Calculated properties

The point defect $\mathrm{Al_{Mg}}$ (site 1 of 3) in Mg$_{5}$ZnGa$_{6}$ intermetallic [Immm] (substituted fraction x = 1/15) was studied in SevenNet-l3i5 (machine-learned potential), where its energy of substitution equals 0.26 eV.
Within DFT (PBEsol), the neutral point defect $\mathrm{Na_{W}}$ in sodium tungsten oxide Na$_{2}$WO$_{4}$ [Fd-3m] (28-atom supercell) (remark: doubtful: the cell, or its vacuum, may be too small for this result) is found to have a mean radial shift ⟨Δr⟩ of the defect's first neighbours (negative if inward) of 0.654 Å and a maximum host-atom displacement of 0.735 Å.
The point defect $\mathrm{Zn_{In}}$ (next to 2 As and 2 P) in In$_{3}$Ga$_{3}$PAs$_{5}$ [Pm] (substituted fraction x = 1/6) was studied in PET-OMat-S (machine-learned potential), where its energy of substitution equals 0.24 eV.
The point defect $\mathrm{Zr_{Nb}}$ in titanium niobium aluminum carbide Ti$_{3}$NbAl$_{2}$C$_{2}$ [P3m1] (substituted fraction x = 1/4) was studied in DFT (r2SCAN), where its a equals 3.079 Å, its cell length c equals 13.84 Å, its average bond length at the dopant site (3 nearest neighbors) equals 2.277 Å and its atomic volume change ΔΩ/Ω$_{0}$ equals 1.301 %.